| crystal | symmetry | system | method | calculated smallest direct gap [eV] | observed |
|---|---|---|---|---|---|
| cubic Ca₂Sn | No. 225 | uniaxial strain ε = +1% along [001] | TM | 0.636 | unstrained Ca2Sn (PbCl2 type, Pnma): band gap 0.9 eV |